PBEsol predicts that CdSnZn2Te4 [Aem2] (remark: doubtful: the gap is so narrow that the bands may be inverted) has an effective mass of electrons of 0.23 m0.
PBEsol gives Zn4P6N12S [I-43m] (uniaxially strained by -1.5% along [111]) a strain energy Es of 2.140 meV atom⁻¹ and a σ (uniaxial, tension positive) of -3.555 GPa.
r²SCAN gives Ir5Ag [P4/mmm] a cell volume per atom of 14.8 Å3/atom.
r²SCAN predicts that Rb2NiH4 [I4/mmm] has a C33 of 31.13 GPa, a C44 of 7.28 GPa, a Poisson's ratio νH in the Hill approximation of 0.298, a polycrystalline longitudinal elastic wave velocity vl of 3.000 km/s, an isotropic aggregate VS of 1.609 km/s and a Debye temperature (elastic) of 197.7 K.